Simulation summary

When 8H-SiC (started as P63mc (form 2)) is calculated with RPBE, the E − E(P63mc, form 1) is 0.12 meV per atom.